Computed values

With r²SCAN+rVV10, we obtain for Li4Ca3SnBi2 (I4mm) a calculated VBM–CBM gap of 0.5 eV.
With DD-r²SCANH with spin-orbit coupling, we obtain for Ca$_{3}$As$_{2}$ (calcium arsenide) (P$\bar{4}$m2) a calculated VBM–CBM gap of 2.7 eV.
With GGA-PBE, we obtain for ReGa2Sn (P42/mnm) a magnetization M of 0.0 μB/atom.
Calculations on AlCrVS4 (Imma) with r2SCAN meta-GGA yield an enthalpy of formation of -1.2 eV per atom.